Al4GaTi5 in P4/mmm, no. 123
functional: r2SCAN
e-ph resistivity at room temperature (I ∥ ab): 14.13 uOhm cm
phonon-induced electrical resistivity in the c direction at room temperature: 32.85 uOhm cm
electron-phonon mass enhancement parameter λ: 0.373
electron mean free path at room temperature: 5.941 nm

AgCuGa2Se4 in I-42m, no. 121
functional: BEEF-vdW
lowest q = 0 optical phonon frequency ν_opt (minus sign if imaginary): 38.65 cm⁻¹

PdY in Cmcm, no. 63
functional: HSE03
remark: without LO-TO splitting
highest Γ-point phonon frequency: 167 cm⁻¹

PtCuAl2 in P-6m2
functional: r2SCAN
remark: without LO-TO splitting
highest Γ-point phonon frequency: 346 cm⁻¹